DFT results

At the RPBE//rev-vdW-DF2 level, Ti(CH3)Cl3 adsorbed on Si-terminated C54-TiSi2(111) precovered with 5.9 I per nm² (1.36 nm² cell) (remark: the layer has a lower arrangement that the search missed; a rough estimate, and no saddle; the path's top lies elsewhere) shows an energy to press the molecule through the layer, relative to the gas of 2.57 eV. At the rev-vdW-DF2 level, H2 adsorbed on the I-precovered (4.9 nm⁻²), Al/Rh-terminated RhAl(110) surface (1.01 nm² cell) (remark: a rough estimate, and no saddle) shows an energy to press the molecule through the layer, relative to the gas of 0.37 eV. At the RPBE//rev-vdW-DF2 level, MoCl4 adsorbed on Si-terminated tetragonal MoSi2(112) precovered with 4.0 N(CH3)2 per nm² (1.24 nm² cell) (remark: a rough estimate, and no saddle; the path's top lies elsewhere) shows an energy to press the molecule through the layer, relative to the gas of 2.31 eV. At the RPBE//rev-vdW-DF2 level, Al(CH3)3 adsorbed on Al-terminated γ-TiAl(110) precovered with 3.7 CH3CH(CH3)O per nm² (1.37 nm² cell) (remark: the search may have missed a lower arrangement of the layer; a rough estimate, and no saddle) shows an energy to press the molecule through the layer, relative to the gas of 2.13 eV. According to optB88-vdW//rev-vdW-DF2, SiH2Cl2 adsorbed on the N(CH3)2-precovered Si-terminated TaSi2(10-12) surface (3.9 N(CH3)2/nm²) (1.53 nm² cell) (remark: a rough estimate, and no saddle) has an energy to press the molecule through the layer, relative to the gas of 0.38 eV. At the RPBE//rev-vdW-DF2 level, Sc(N(CH3)2)3 adsorbed on Al/Sc-terminated Al3Sc(111) precovered with 5.4 C2H5 per nm² (2.03 nm² cell) (remark: a rough estimate, and no saddle; the path's top lies elsewhere) shows an energy to press the molecule through the layer, relative to the gas of 4.93 eV.